Calculations on Ni2P in Fm-3m with DFT (r2SCAN) yield a spectral width of the hyperbolic region of 0.00 eV, a C* of 5, a L* colour parameter of 71, a redness (a*) of 4, a b* of -1 and a lowest plasma energy ħω_p over all polarisations of 6.79 eV.

With DFT (r2SCAN), we obtain for CdLiMg in I4mm a spectral width of the hyperbolic region of 0.00 eV, a C* of 6, a L* colour parameter of 88, a redness (a*) of -1, a b* of -6 and a lowest plasma energy ħω_p over all polarisations of 5.98 eV.

With DFT (r2SCAN), we obtain for A15 Mo3Si a spectral width of the hyperbolic region of 0.00 eV, a C* of 1, a L* colour parameter of 81, a redness (a*) of 0.00, a b* of -1 and a lowest plasma energy ħω_p over all polarisations of 5.86 eV.

With DFT (r2SCAN), we obtain for Cd3Pt in P4/mmm a spectral width of the hyperbolic region of 0.00 eV, a C* of 10, a L* colour parameter of 88, a redness (a*) of -1, a b* of 10 and a lowest plasma energy ħω_p over all polarisations of 8.07 eV.

With DFT (r2SCAN), we obtain for LiSn in P2/m a spectral width of the hyperbolic region of 0.00 eV, a C* of 2, a L* colour parameter of 89, a redness (a*) of -2, a b* of 0.00 and a lowest plasma energy ħω_p over all polarisations of 4.43 eV.

With DFT (r2SCAN), we obtain for BaSn2Bi in P4/mmm a spectral width of the hyperbolic region of 0.00 eV, a C* of 4, a L* colour parameter of 90, a redness (a*) of -1, a b* of 4 and a lowest plasma energy ħω_p over all polarisations of 5.90 eV.

With DFT (r2SCAN), we obtain for TiPt2Al3 in Pn-3m a spectral width of the hyperbolic region of 0.00 eV, a C* of 5, a L* colour parameter of 73, a redness (a*) of -5, a b* of -2 and a lowest plasma energy ħω_p over all polarisations of 3.14 eV.

With DFT (r2SCAN), we obtain for Mo5Si6 in I4/mmm a spectral width of the hyperbolic region of 0.00 eV, a C* of 17, a L* colour parameter of 79, a redness (a*) of 5, a b* of 17 and a lowest plasma energy ħω_p over all polarisations of 3.68 eV.